| compound | case | theory | remark | thermochemical threshold Eth(0 K) [eV] |
|---|---|---|---|---|
| dissociation of an isolated Nb(O)H₂ molecule into Nb(O)H and H⁻ upon capture of a free electron | - | PBE0-D3(BJ)//ωB97X-D3(BJ) | not checked against measurements | 2.18 |
| the gas-phase dissociative ionization e⁻ + MoHF → MoF⁺ + H + 2 e⁻ | - | B2GP-PLYP-D3(BJ)//ωB97X-D3(BJ) | not checked against measurements | 10.43 |
| the gas-phase dissociative ionization e⁻ + SnMe3I → SnMe3⁺ + I + 2 e⁻ | - | r2SCAN-D4//ωB97X-D3(BJ) | not checked against measurements | 9.41 |
| gas-phase dissociative electron attachment e⁻ + InCl(NMe3) → In(NMe3)⁻ + Cl | - | PBE0-D3(BJ)//ωB97X-D3(BJ) | not checked against measurements | 4.40 |
| the gas-phase dissociative electron attachment e⁻ + Ta(NtBu)H → Ta(NtBu) + H⁻ | - | B2GP-PLYP-D3(BJ)//ωB97X-D3(BJ) | not checked against measurements; a ground state's spin is unsure; lacks the spin-orbit correction | 2.08 |
| gas-phase dissociative electron attachment e⁻ + SiH2(PMe3) → SiH(PMe3)⁻ + H | - | r2SCAN-D4//ωB97X-D3(BJ) | not checked against measurements | 2.68 |
| gas-phase dissociative electron attachment e⁻ + SnH2(OMe) → SnH(OMe)⁻ + H | - | CCSD(T)//ωB97X-D3(BJ) | not checked against measurements | 0.55 |
| dissociative electron attachment to gas-phase AsH(CF₃) forming CF₃⁻ and AsH | - | CCSD(T)//ωB97X-D3(BJ) | not checked against measurements | 0.69 |
| ionizing collision of an electron with a free ScCl₂I molecule producing ScCl₂ + I⁺ + 2e | - | PBE0-D3(BJ)//ωB97X-D3(BJ) | not checked against measurements; includes a large, rough spin-orbit shift | 14.13 |
| dissociative ionization of gaseous MoCl(OH) to MoCl⁺ + OH + 2e⁻ by electron impact | - | PBE0-D3(BJ)//ωB97X-D3(BJ) | not checked against measurements | 12.07 |
| gas-phase dissociative ionization e⁻ + SiMe2(SiMe3) → SiMe(SiMe3)⁺ + CH3 + 2 e⁻ | - | ωB97M-V//ωB97X-D3(BJ) | not checked against measurements | 9.82 |
| gas-phase ion-pair formation e⁻ + CF3CH=CF2 → CF3CCF2⁺ (rearranged) + H⁻ + e⁻ | parent molecule: 1,1,3,3,3-pentafluoropropene | PBE0-D3(BJ)//ωB97X-D3(BJ) | not checked against measurements | 11.94 |